DFT results

Sc<sub>3</sub>GeTe<sub>2</sub> (No. 71); WC (remark: doubtful: it includes the strain energy of another functional's geometry); energy of formation -1.1 eV/atom
Bi<sub>12</sub>SnO<sub>20</sub> (No. 197), [111] axis strained uniaxially by -2.4%; MACE-MPA-0 (machine-learned potential); volume 17 Å³/atom
CdZn<sub>2</sub>SeS<sub>2</sub> (No. 9); Stillinger-Weber (force field); highest zone-centre vibration of the computed cell 450.1 cm⁻¹; energy of mixing from CdZn2Se3 and CdZn2S3 in the Cc structure 8.572 meV/atom
HfIn<sub>2</sub> (No. 123); r2SCAN+D3(BJ); density of states within about 0.2 eV of the Fermi level 0.626 states/eV per atom; mean Fermi velocity 5.789 10⁵ m/s; Drude plasma energy (mean over directions) 5.416 eV; Drude plasma energy (in the basal plane) 5.786 eV; Drude plasma energy (along c) 4.587 eV; resistivity times mean free path, ρλ (mean over directions) 11.40 10⁻¹⁶ Ω m²
Hg<sub>2</sub>SiGePAs<sub>3</sub> (No. 1); DFT (PBEsol); lowest optical phonon at the zone centre (negative if imaginary) 27.84 cm⁻¹
ZnAgRhH6 (F-43m); MS2; energy of formation 0.2 eV/atom
Si<sub>3</sub>GeO<sub>8</sub> (No. 47); hybrid DFT (HSE06); computed band gap 6.3 eV
Ti<sub>4</sub>Cr<sub>4</sub>C<sub>3</sub>N (No. 107); DFT (r2SCAN); energy of formation -0.7 eV/atom
CaZrSb (P4/nmm); DFT (PBEsol); elastic constant C33 116.9 GPa; elastic constant C44 35.18 GPa; Drude plasma energy (mean over directions) 2.711 eV; Drude plasma energy (in the basal plane) 3.279 eV; Drude plasma energy (along c) 0.740 eV; resistivity times mean free path, ρλ (mean over directions) 32.70 10⁻¹⁶ Ω m²
Al<sub>6</sub>WO<sub>12</sub> (No. 148); SCAN+rVV10; energy of formation -3.1 eV/atom
La<sub>2</sub>AuAg<sub>3</sub> (No. 25), pressurized to 1 GPa; DFT (r2SCAN); lattice constant a 3.666 Å; lattice constant b 4.772 Å; lattice constant c 8.285 Å; density 9.147 g/cm³; mean distance to the nearest neighbour 2.920 Å; shortest distance from La to its first shell of neighbours 3.257 Å
Ba<sub>2</sub>Ca<sub>2</sub>SiGeTe<sub>8</sub> (No. 6); DFT (PBEsol) (remark: without LO-TO splitting); top optical phonon 363 cm-1